DFT results

At the r²SCAN level, the Ag₈Ga₇AlO₁₆(111) surface in P1 (remark: may be polar) shows a specific surface energy of 0.94 J/m^2. At the r2SCAN+rVV10 level, the (010) surface of PbSeO4 in P21/c shows a specific surface energy of 0.42 J/m^2. At the HSE06 level, magnesium hexafluorogermanate (MgGeF₆) in R3̄ shows a theoretical band gap of 8.73 eV. At the r²SCAN level, YIrO₄ in P2/c shows a magnetic moment per atom of 0.00 Bohr magnetons per atom. At the r²SCAN level, the (110) surface of Ga in Cmce shows an electron work function of 4.44 eV. As measured, Ga (A11, Cmce) has a work function of 4.16 eV (photoelectric). At the r²SCAN level, a neutral zirconium monovacancy in Zr₄InGe₇ in Pmm2 (Zr-rich) shows an E_form of 2.03 eV. At the r²SCAN level, La₆MgSi₂ in P6̄2m shows a mass density of 5.46 g cm⁻³, an E_compound − E_competing phases of 64 meV per atom, an E_coh of 4.22 eV/atom and an electronic DOS g(EF) of 0.68 per eV per atom. At the r²SCAN level, NiBe₃Cd₄Sn₈P₁₆ in I4̄ shows a V/N of 22.6 Å^3/atom. According to r²SCAN, ZrSnO₄ in P2/c has a mass density of 6.21 g cm⁻³, an E_compound − E_competing phases of 40 meV per atom and an E_coh of 6.15 eV/atom. According to G0W0 with the Bethe-Salpeter equation (from r2SCAN), Y3AlO6 in Cmc21 has a lowest zero-momentum exciton energy EX (G0W0/BSE) of 6.26 eV and a theoretical binding energy of the exciton associated with the optical gap of 0.65 eV. At the r²SCAN level, Zn2GeS4 in I-42m shows a shallow-donor binding energy in the hydrogenic effective-mass approximation of 70.7 meV, an effective Bohr radius of a hydrogenic donor of 12.3 Å and an effective static dielectric constant seen by a point charge of 8.3. At the r²SCAN level, Gd₂BeSi₃ in Fmmm shows a largest atomic magnetic moment of 7.10 Bohr magnetons, a magnetization of 0.00 T, an absolute value of the spin polarization at EF of 0.00 % and a magnetic energy difference ΔE = E_other − EFM (lowest-energy other order) of -24 meV per magnetic atom.